Calculated properties

LiAgCuTaTe4 (space group P222) / HSE06 hybrid DFT (remark: doubtful: it includes the strain energy of another functional's geometry) / formation energy -0.51 eV/atom